r2SCAN+U predicts that CaMnB2O5 (#14) (remark: without LO-TO splitting) has a highest zone-center phonon frequency of 1448 cm⁻¹.

r2SCAN+rVV10 gives BiS2 (bismuth disulfide) (#12) (remark: without LO-TO splitting) a highest zone-center phonon frequency of 494 cm⁻¹.

r2SCAN+rVV10 gives Ba2BiAlSe5 (#36) (remark: without LO-TO splitting) a highest zone-center phonon frequency of 396 cm⁻¹.

DFT (r2SCAN) gives Cs2AlP3O10 (#14) (remark: without LO-TO splitting) a highest zone-center phonon frequency of 1285 cm⁻¹.

DFT (r2SCAN) gives KMnP (#129) (remark: without LO-TO splitting) a highest zone-center phonon frequency of 292 cm⁻¹.

DFT (r2SCAN) gives Na3Y(CO3)3 (#40) (remark: without LO-TO splitting) a highest zone-center phonon frequency of 1586 cm⁻¹.

DFT (r2SCAN) gives YAg3F7 (#8) (remark: has imaginary modes; without LO-TO splitting) a highest zone-center phonon frequency of 452 cm⁻¹.

DFT (r2SCAN) gives PN2H (P212121) (remark: without LO-TO splitting) a highest zone-center phonon frequency of 3420 cm⁻¹.

DFT (r2SCAN) gives SiP2O7 (silicon pyrophosphate) (#176) (remark: without LO-TO splitting) a highest zone-center phonon frequency of 1289 cm⁻¹. Measurements on SiP2O7 (cubic, Pa-3) find a highest zone-centre phonon of 1234 cm⁻¹ (polycrystal, Ag mode, Raman spectroscopy).

DFT (r2SCAN) gives Sc6ReO12 (#148) (remark: without LO-TO splitting) a highest zone-center phonon frequency of 812 cm⁻¹.

DFT (r2SCAN) predicts that MgAuGa (P-62m) (remark: without LO-TO splitting) has a highest zone-center phonon frequency of 244 cm⁻¹.

r2SCAN+rVV10 gives PSe (C2/m) (remark: without LO-TO splitting) a highest zone-center phonon frequency of 464 cm⁻¹.

r2SCAN+rVV10 gives K3I2Br (#164) (remark: without LO-TO splitting) a highest zone-center phonon frequency of 145 cm⁻¹.

DFT (r2SCAN) gives GeO2 (germanium dioxide) (#122) (remark: without LO-TO splitting) a highest zone-center phonon frequency of 937 cm⁻¹. When GeO2 (rutile, P42/mnm) is measured, the highest zone-centre phonon is 870 cm⁻¹ (B2g Raman).

DFT (r2SCAN) gives Bi3O5 (#12) (remark: has imaginary modes; without LO-TO splitting) a highest zone-center phonon frequency of 544 cm⁻¹.

DFT (r2SCAN) gives ScRh3 (#221) (remark: without LO-TO splitting) a highest zone-center phonon frequency of 239 cm⁻¹.

r2SCAN+U predicts that NaMnZr2F11 (C2/m) (remark: has imaginary modes; without LO-TO splitting) has a highest zone-center phonon frequency of 620 cm⁻¹.

DFT (r2SCAN) gives half-Heusler YNiBi (remark: without LO-TO splitting) a highest zone-center phonon frequency of 180 cm⁻¹.

r2SCAN+rVV10 gives Bi3B5O12 (#62) (remark: without LO-TO splitting) a highest zone-center phonon frequency of 1446 cm⁻¹.

DFT (r2SCAN) gives Y3AsS6 (#36) (remark: has imaginary modes; without LO-TO splitting) a highest zone-center phonon frequency of 363 cm⁻¹.

DFT (r2SCAN) predicts that Ba3Nb6Si4O26 (#189) (remark: has imaginary modes; without LO-TO splitting) has a highest zone-center phonon frequency of 1188 cm⁻¹.

DFT (r2SCAN) predicts that SrLaReN4 (P21/m) (remark: has imaginary modes; without LO-TO splitting) has a highest zone-center phonon frequency of 959 cm⁻¹.

PBEsol+U gives AgSb2O6 (#12) (remark: without LO-TO splitting) a highest zone-center phonon frequency of 637 cm⁻¹.

DFT (r2SCAN) predicts that DyCo6Ge6 (P6/mmm) (remark: has imaginary modes; without LO-TO splitting) has a highest zone-center phonon frequency of 347 cm⁻¹.

DFT (r2SCAN) predicts that usovite (Ba2CaMgAl2F14) (remark: without LO-TO splitting) has a highest zone-center phonon frequency of 672 cm⁻¹.

DFT (r2SCAN) gives Gd(SO4)(OH) (#14) (remark: without LO-TO splitting) a highest zone-center phonon frequency of 3679 cm⁻¹.

DFT (r2SCAN) predicts that La3TiAs5 (#193) (remark: has imaginary modes; without LO-TO splitting) has a highest zone-center phonon frequency of 292 cm⁻¹.

r2SCAN+rVV10 predicts that Ba4Si2Te5Se3 (P1) (remark: without LO-TO splitting) has a highest zone-center phonon frequency of 410 cm⁻¹.

r2SCAN+rVV10 predicts that SbSe2 (#12) (remark: without LO-TO splitting) has a highest zone-center phonon frequency of 261 cm⁻¹.

DFT (r2SCAN) gives LaFeSi (#129) (remark: without LO-TO splitting) a highest zone-center phonon frequency of 332 cm⁻¹.

DFT (r2SCAN) gives HoMoO4F (#14) (remark: without LO-TO splitting) a highest zone-center phonon frequency of 995 cm⁻¹.

DFT (r2SCAN) predicts that BaSc(BO3)2 (#148) (remark: has imaginary modes; without LO-TO splitting) has a highest zone-center phonon frequency of 1242 cm⁻¹.